Formula & System & Functional & Remark & Result \\
\hline
silicon-doped germanium (Fd-3m) with a substitutional dopant concentration of 3.4×10²⁰ cm⁻³ (0.781 at.%) & periodic arrangement of neutral dopant atoms, undoped bulk r2SCAN cell dimensions, without spin-orbit coupling, E_CBM evaluated at L & HSE06 on r2SCAN geometries & not checked against measurements; the band edge that is followed isn't the host's outermost in this method & calculated band gap of the pristine host 0.736 eV \\
InGaZnO4 in the R3m structure with 11.1% Ti occupancy of the In positions (dopant density 1.4×10²¹ cm⁻³) & layered Ga/Zn ordering, periodically repeated neutral impurities, r2SCAN lattice of the pure host crystal, spin-orbit coupling not included & HSE06 on r2SCAN geometries & not checked against measurements & calculated band gap of the pristine host 2.995 eV; calculated Eg between filled and empty bands (doped supercell, sampled k-points) 0.168 eV \\
heavily P-doped 4H-SiC (P6_3mc) with 2.78% substitution on the C sublattice (1.3×10²¹ cm⁻³) & periodic supercell, dopant charge state q = 0, h site next to 4 Si, undoped r2SCAN cell parameters, site point group 3m, SOC not included & HSE06 on r2SCAN geometries & not checked against measurements & calculated band gap of the pristine host 3.137 eV \\
2H-MoS2 (P63/mmc) with 6.25% of the S atoms replaced by N (2.3×10²¹ cm⁻³) & layered bulk, periodic dopants (q = 0), undoped r2SCAN+rVV10 cell, w/o SOC & HSE06 on r2SCAN+rVV10 geometries & not checked against measurements & calculated band gap of the pristine host 1.489 eV \\
2H-MoTe2 (P63/mmc) with 6.25% of the Te atoms replaced by P (1.6×10²¹ cm⁻³) & layered bulk, periodic dopants (q = 0), undoped r2SCAN+rVV10 cell, w/o SOC & HSE06 on r2SCAN+rVV10 geometries & not checked against measurements & calculated band gap of the pristine host 1.181 eV \\
gallium-doped Si3Ge (P-4m2) with [Ga_Si] = 1.5×10²¹ cm⁻³ (4.17% of that sublattice) & ordered alloy, periodic array of neutral dopants, site beside 2 Si and 2 Ge, at the undoped r2SCAN lattice, site symmetry mm2, no spin-orbit coupling & HSE06 on r2SCAN geometries & not checked against measurements & calculated band gap of the pristine host 0.905 eV \\
ZnO (space group P6_3mc) doped with 8.8×10²⁰ cm⁻³ of Zr replacing 2.08% of the Zn atoms & non-SOC calculation, ordered array of neutral impurities, host at its undoped r2SCAN lattice constants & DFT (r2SCAN) & not checked against measurements & calculated band gap of the pristine host 1.232 eV \\
boron-doped germanium (Fd-3m) with a substitutional dopant concentration of 2.0×10²⁰ cm⁻³ (0.463 at.%) & periodic arrangement of neutral dopant atoms, undoped bulk r2SCAN cell dimensions, without spin-orbit coupling, E_CBM evaluated at L & LAK on r2SCAN geometries & not checked against measurements & calculated band gap of the pristine host 0.754 eV \\
2H-MoSe2 (space group P63/mmc) with N replacing 1.56% of the Se atoms (5.0×10²⁰ cm⁻³) & layered bulk, periodic dopants (q = 0), undoped r2SCAN+rVV10 cell, w/o SOC & LAK on r2SCAN+rVV10 geometries & not checked against measurements & calculated band gap of the pristine host 1.063 eV \\
nitrogen-doped germanium (Fd-3m) with a substitutional dopant concentration of 6.8×10²⁰ cm⁻³ (1.56 at.%) & periodic arrangement of neutral dopant atoms, undoped bulk r2SCAN cell dimensions, without spin-orbit coupling, E_CBM evaluated at L & HSE06 on r2SCAN geometries & not checked against measurements; the band edge that is followed isn't the host's outermost in this method & calculated band gap of the pristine host 0.734 eV \\
InGaZnO4 in the R3m structure with 25% Sn occupancy of the Zn positions (dopant density 3.1×10²¹ cm⁻³) & layered Ga/Zn ordering, periodically repeated neutral impurities, r2SCAN lattice of the pure host crystal, spin-orbit coupling not included & TASK on r2SCAN geometries & not checked against measurements & calculated band gap of the pristine host 2.669 eV; calculated Eg between filled and empty bands (doped supercell, sampled k-points) 1.025 eV \\
β-Ga2O3 (C2/m) with Ge on 4.17% of the Ga sites (1.6×10²¹ cm⁻³) & periodic array of neutral dopants, site beside 4 O, at the undoped r2SCAN lattice, site symmetry m, no spin-orbit coupling & HSE06 on r2SCAN geometries & not checked against measurements & calculated band gap of the pristine host 4.149 eV \\
heavily tin-doped β-Ga2O3 (C2/m) with dopants occupying 4.17% of the gallium sites (1.6×10²¹ atoms/cm³) & ordered neutral dopants, site CN = 6 (O neighbors), undoped-host lattice (r2SCAN), site sym. m, w/o SOC & LAK on r2SCAN geometries & not checked against measurements & calculated band gap of the pristine host 3.243 eV \\
In-doped 3C-SiC (F-43m) with 6.25% of the C sites substituted (3.0×10²¹ cm⁻³) & non-SOC calculation, ordered array of neutral impurities, host at its undoped r2SCAN lattice constants & HSE06 on r2SCAN geometries & not checked against measurements & calculated band gap of the pristine host 2.223 eV \\
In-doped 3C-SiC (F-43m) with 3.7% of the Si sites substituted (1.8×10²¹ cm⁻³) & non-SOC calculation, ordered array of neutral impurities, host at its undoped r2SCAN lattice constants & TASK on r2SCAN geometries & not checked against measurements & calculated band gap of the pristine host 1.990 eV \\
Si3Ge (P-4m2) with a substitutional Bi concentration of 7.5×10²⁰/cm³ (2.08% of Si lattice sites) & ordered alloy, periodic array of neutral dopants, site beside 2 Si and 2 Ge, at the undoped r2SCAN lattice, site symmetry mm2, no spin-orbit coupling & DFT (r2SCAN) & not checked against measurements & calculated band gap of the pristine host 0.553 eV \\
InAs (F-43m) with O on 3.7% of the As sites (6.6×10²⁰ cm⁻³) & periodic array of neutral dopants, at the undoped r2SCAN+rVV10 lattice, no spin-orbit coupling & HSE06 on r2SCAN geometries & not checked against measurements & calculated band gap of the pristine host 0.399 eV \\
InGaZnO4 in the R3m structure with 11.1% W occupancy of the Zn positions (dopant density 1.4×10²¹ cm⁻³) & gallium and zinc occupying different crystal layers, neutral dopant superlattice, r2SCAN cell parameters of the undoped host, site symmetry m (Cs), SOC excluded & HSE06 on r2SCAN geometries & not checked against measurements & calculated band gap of the pristine host 2.995 eV \\
carbon-doped germanium (Fd-3m) with a substitutional dopant concentration of 6.8×10²⁰ cm⁻³ (1.56 at.%) & periodic arrangement of neutral dopant atoms, undoped bulk r2SCAN cell dimensions, without spin-orbit coupling, E_CBM evaluated at L & HSE06 on r2SCAN geometries & not checked against measurements; the band edge that is followed isn't the host's outermost in this method & calculated band gap of the pristine host 0.734 eV \\
nitrogen-doped silicon (Fd-3m) with a substitutional dopant concentration of 7.7×10²⁰ cm⁻³ (1.56 at.%) & ordered doping, neutral 3m-symmetry centers, lattice parameters constrained to undoped r2SCAN values, excluding spin-orbit coupling & HSE06 on r2SCAN geometries & not checked against measurements & calculated band gap of the pristine host 1.142 eV \\
B-doped SiGe (F-43m, 3.7×10²⁰ cm⁻³, 1.56% of Ge sites substituted) & non-SOC calculation, ordered alloy host at its undoped r2SCAN lattice constants, periodic neutral impurity array & DFT (r2SCAN) & not checked against measurements & calculated band gap of the pristine host 0.774 eV \\
Si3Ge (P-4m2) with a substitutional C concentration of 7.5×10²⁰/cm³ (2.08% of Si lattice sites) & ordered alloy, periodic array of neutral dopants, site beside 4 Si, at the undoped r2SCAN lattice, site symmetry -42m, no spin-orbit coupling & DFT (r2SCAN) & not checked against measurements & calculated band gap of the pristine host 0.553 eV \\
Sn-substituted beta-Ga2O3 (C2/m, Ga-site fraction 2.5%, dopant concentration 9.5×10²⁰ cm⁻³) & neutral dopant in a periodic supercell, site coordinated by 6 O, undoped r2SCAN lattice parameters, without SOC & LAK on r2SCAN geometries & not checked against measurements & calculated band gap of the pristine host 3.245 eV \\
Ia-3 In2O3 with 9.5×10²⁰ Sn atoms/cm³ occupying 3.12% of the In positions & neutral dopant in a periodic supercell, site coordinated by 6 O, undoped r2SCAN lattice parameters, site symmetry -3, without SOC & HSE06 on r2SCAN geometries & not checked against measurements & calculated band gap of the pristine host 2.587 eV \\
InGaZnO4 (R3m) with Ta on 11.1% of the In sites (1.4×10²¹ cm⁻³) & crystal with Ga and Zn in separate layers, periodic array of neutral dopants, at the undoped r2SCAN lattice, no spin-orbit coupling & HSE06 on r2SCAN geometries & not checked against measurements & calculated band gap of the pristine host 2.995 eV \\
N-doped SiGe (F-43m, 7.3×10²⁰ cm⁻³, 3.12% of Ge sites substituted) & non-SOC calculation, atomically ordered alloy, regular array of charge-neutral dopants, local symmetry 3m, undoped lattice constants from r2SCAN & HSE06 on r2SCAN geometries & not checked against measurements & calculated band gap of the pristine host 1.091 eV; calculated Eg between filled and empty bands (doped supercell, sampled k-points) 0.492 eV \\
heavily As-doped 4H-SiC (P6_3mc) with 6.25% substitution on the C sublattice (3.0×10²¹ cm⁻³) & periodic supercell, dopant charge state q = 0, h site next to 4 Si, undoped r2SCAN cell parameters, site point group 3m, SOC not included & HSE06 on r2SCAN geometries & not checked against measurements & calculated band gap of the pristine host 3.137 eV \\
heavily Ga-doped 4H-SiC (P6_3mc) with 2.08% substitution on the Si sublattice (1.0×10²¹ cm⁻³) & periodic supercell, dopant charge state q = 0, h site next to 4 C, undoped r2SCAN cell parameters, site point group 3m, SOC not included & TASK on r2SCAN geometries & not checked against measurements & calculated band gap of the pristine host 2.954 eV \\
N-doped 3C-SiC (F-43m) with 6.25% of the Si sites substituted (3.0×10²¹ cm⁻³) & ordered doping, neutral 3m-symmetry centers, lattice parameters constrained to undoped r2SCAN values, excluding spin-orbit coupling & TASK on r2SCAN geometries & not checked against measurements & calculated band gap of the pristine host 1.990 eV; calculated Eg between filled and empty bands (doped supercell, sampled k-points) 0.462 eV \\
heavily Al-doped 4H-SiC (P6_3mc) with 2.08% substitution on the Si sublattice (1.0×10²¹ cm⁻³) & periodic supercell, dopant charge state q = 0, h site next to 4 C, undoped r2SCAN cell parameters, site point group 3m, SOC not included & LAK on r2SCAN geometries & not checked against measurements & calculated band gap of the pristine host 3.008 eV \\
antimony-doped Si3Ge (P-4m2) with [Sb_Si] = 1.5×10²¹ cm⁻³ (4.17% of that sublattice) & ordered alloy, periodic array of neutral dopants, site beside 2 Si and 2 Ge, at the undoped r2SCAN lattice, site symmetry mm2, no spin-orbit coupling & HSE06 on r2SCAN geometries & not checked against measurements & calculated band gap of the pristine host 0.905 eV \\
SiGe (F-43m) with N on 3.7% of the Si sites (8.7×10²⁰ cm⁻³) & ordered alloy, periodic array of neutral dopants, at the undoped r2SCAN lattice, no spin-orbit coupling & HSE06 on r2SCAN geometries & not checked against measurements & calculated band gap of the pristine host 1.100 eV; calculated doping-induced band gap change between the host-like band edges 0.034 eV \\